DFT results

PBE gives ordered Ba0.5Sr0.5Zr0.5Ti0.5O3 (I-4) (remark: doubtful) a m_h* (harmonic average over directions) of 1.399 m_0.
r2SCAN gives La2ScAlO6 (R-3) (remark: doubtful) a m_h* (harmonic average over directions) of 1.043 m_0.
PBEsol+SOC predicts that a sheet of SnSSe (+3% biaxial strain in its plane) has a m_h* (harmonic average over directions) of 0.369 m_0.
r2SCAN gives Rh2O3(II)-type In2O3 (biaxial ε_∥ = +0.5%, (001) plane) (remark: doubtful) a m_h* (harmonic average over directions) of 2.124 m_0.